Calculated properties

PBEsol run on calcium magnesium zinc nitride CaMg2ZnN [#123] finished: density of states within about 0.4 eV of the Fermi level = 0.458 states/eV per atom, shear modulus (Hill average) = 43.00 GPa, Young's modulus (Hill average) = 105.5 GPa, highest zone-centre vibration of the computed cell = 450.2 cm⁻¹, Poisson's ratio (Hill average) = 0.227, longitudinal speed of sound in a polycrystal = 6.208 km/s
r2SCAN run on Au-In compound Au3In [#221], neutral In-on-Au antisite defect, 32 atoms per supercell (remark: doubtful) finished: density of states within about 0.4 eV of the Fermi level = 0.329 states/eV per atom